First-principles data

According to r2SCAN, the (11-20) face of ZnCuLa₂Si₂ (space group P-6m2) (6.2 Å film) has a surface energy of 1.36 J/m². At the PBEsol level, Ga_As in Co₄HfAs₂ (space group P4₂/mnm) (1 in 8) shows a substitution energy E_sub of 0.64 eV. According to HSE06, a (11-20) film of PtAu3 (about 7 Å thick ({110} on the underlying cubic axes), with Ni for the outermost Au) has a calculated bandgap energy of 0.00 eV. At the PBEsol level, N substituting for C in Ge5Si2C (space group Cmm2) (1 in 4) shows an electronic DOS in a window of about ±0.4 eV centered on the Fermi energy of 0.169 states/eV per atom. According to HLE17, Hf_Ag in AgC₄N₃ (space group Ima2) (1 in 4) (remark: doubtful: the run may have ended in a false, metastable or unconverged electronic or spin state) has a cell spin magnetic moment of 1.069 μ_B and a highest spin moment of any atom of 0.387 μ_B. According to TM, the (110) surface of Cd2OTe (space group I-42d) (6.1 Å film) (remark: doubtful: it includes the strain energy of another functional's geometry) has a surface energy of 0.52 J/m². According to r²SCAN+rVV10, the (100) face of Mg₂Si (space group P4/nmm) (8.3 Å film) has an electronic DOS in a window of about ±0.2 eV centered on the Fermi energy of 0.156 states/eV per atom. At the r2SCAN level, Mo3WPt8 (space group C2/m) shows an electronic DOS in a window of about ±0.4 eV centered on the Fermi energy of 0.553 states/eV per atom and a ΔE_mix vs. Immm WPt₂ and Immm MoPt₂ of -0.848 meV atom⁻¹.